Calculations on SrCaZrPbO6 [R3] with DFT (PBEsol) yield a mean electronic relative permittivity of 5.066, a long-wavelength refractive index (mean over directions) of 2.251 and a birefringence (extraordinary less ordinary index) of -0.050. Calculations on Al2S2Te [I4_1md] with AK13 yield a mean electronic relative permittivity of 4.402, a long-wavelength refractive index (mean over directions) of 2.098 and a birefringence (extraordinary less ordinary index) of -0.052. Calculations on FrAuS [Cmcm] with DFT (r2SCAN) yield a mean electronic relative permittivity of 4.137 and a long-wavelength refractive index (mean over directions) of 2.034. With SG4, we obtain for baddeleyite-type TaNO (+0.8% (010) biaxial strain) a mean electronic relative permittivity of 8.828 and a long-wavelength refractive index (mean over directions) of 2.971. With DFT (PBEsol), we obtain for ordered SiSe1.5S0.5 [C2] a mean electronic relative permittivity of 6.491, a mean lattice thermal conductivity at 300 K of 5.125 W/(m K), a mean lattice thermal conductivity at 300 K with a single isotope of each element of 5.303 W/(m K) and a long-wavelength refractive index (mean over directions) of 2.548. With r2SCAN+D4, we obtain for LiSr2AgO4 [P4/mmm] (remark: doubtful) a mean electronic relative permittivity of 4.396 and a long-wavelength refractive index (mean over directions) of 2.097. With DFT-LDA, we obtain for BiAlO2S [P4mm] a mean electronic relative permittivity of 6.902, a long-wavelength refractive index (mean over directions) of 2.627, a birefringence (extraordinary less ordinary index) of -0.424 and a lowest optical phonon at the zone centre (negative if imaginary) of 133.8 cm⁻¹. With DFT (r2SCAN), we obtain for Na2SrO2 [P-3m1] a mean electronic relative permittivity of 3.103, a long-wavelength refractive index (mean over directions) of 1.762 and a birefringence (extraordinary less ordinary index) of -0.022. With DFT (r2SCAN), we obtain for K3F2Br [Immm] a mean electronic relative permittivity of 2.145 and a long-wavelength refractive index (mean over directions) of 1.464. Calculations on ZnTeO4 [P2/c] with EV93 yield a mean electronic relative permittivity of 4.447 and a long-wavelength refractive index (mean over directions) of 2.109. Calculations on MgH4O2Br2 [C2/m] with DFT-LDA yield a mean electronic relative permittivity of 2.729 and a long-wavelength refractive index (mean over directions) of 1.652. With DFT (PBEsol), we obtain for Ba6BiSb2Br3 [C2/m] (remark: doubtful) a mean electronic relative permittivity of 7.546 and a long-wavelength refractive index (mean over directions) of 2.747. With DFT (r2SCAN), we obtain for Bi5SbWO12 [P1] a mean electronic relative permittivity of 5.862 and a long-wavelength refractive index (mean over directions) of 2.421. With DFT (r2SCAN), we obtain for CsTl2NbTe4 [I-42m] a mean electronic relative permittivity of 6.957 and a long-wavelength refractive index (mean over directions) of 2.638. Calculations on MgZn2S2Te [Imm2] with DFT (PBEsol) (remark: doubtful) yield a mean electronic relative permittivity of 6.293, a mean lattice thermal conductivity at 300 K of 8.078 W/(m K), a mean lattice thermal conductivity at 300 K with a single isotope of each element of 8.382 W/(m K) and a long-wavelength refractive index (mean over directions) of 2.509. Calculations on Cs5CuSbAs [R3m] with EV93 yield a mean electronic relative permittivity of 6.757 and a long-wavelength refractive index (mean over directions) of 2.599. Calculations on KNaTeBr6 [P312] (+1% [11-20] uniaxial strain) with DFT (PBEsol) yield a mean electronic relative permittivity of 3.537 and a long-wavelength refractive index (mean over directions) of 1.881. With DFT (PBEsol), we obtain for BeZn5O6 [P31m] (remark: doubtful) a mean electronic relative permittivity of 4.534, a mean lattice thermal conductivity at 300 K of 18.80 W/(m K), a lattice thermal conductivity across the c axis at 300 K of 17.84 W/(m K), a lattice thermal conductivity along the c axis at 300 K of 20.72 W/(m K), a mean lattice thermal conductivity at 300 K with a single isotope of each element of 20.02 W/(m K) and a long-wavelength refractive index (mean over directions) of 2.129. With N12, we obtain for InGaAl2O6 [R3m] a mean electronic relative permittivity of 3.664, a long-wavelength refractive index (mean over directions) of 1.914 and a birefringence (extraordinary less ordinary index) of -0.036. With DFT (PBEsol), we obtain for MgCdSi2As4 [I-4] (-2.4% [110] uniaxial strain) (remark: doubtful) a mean electronic relative permittivity of 11.78 and a long-wavelength refractive index (mean over directions) of 3.432. With DFT (PBEsol), we obtain for NaTe [P-1] (remark: doubtful: two programs disagree under PBEsol) a mean electronic relative permittivity of 16.49 and a long-wavelength refractive index (mean over directions) of 4.061. Calculations on LaAsS2 [Cm] with DFT (r2SCAN) (remark: doubtful) yield a mean electronic relative permittivity of 6.262 and a long-wavelength refractive index (mean over directions) of 2.502. With DFT (PBEsol), we obtain for NaLiCdO2 [C2/m] (remark: doubtful) a mean electronic relative permittivity of 4.260 and a long-wavelength refractive index (mean over directions) of 2.064. With SG4, we obtain for BaSrTaNbO7 [P1] a mean electronic relative permittivity of 3.313 and a long-wavelength refractive index (mean over directions) of 1.820.